Calculated properties

HSE06 on r2SCAN geometries predicts that an O atom (bonded to 1 In and 2 Ga; 2.74 Å from the defect) at interstitial H (charge -1; as a hydroxyl; nearest metals Ga at 2.3 Å, Ga at 2.4 Å, Ga at 3.0 Å, Ga at 3.0 Å and Ga at 3.1 Å) in amorphous InGaZnO4 with a low mass density of 5.53 g cm⁻³ (remark: such values missed their lab check; a learned potential made the glass; metals trap two of the electrons, and in HSE06 such forms are almost never as stable as charge +1; includes a lasting rearrangement of the glass) has a nuclear quadrupole coupling constant C_Q of ¹⁷O of 5.45 MHz.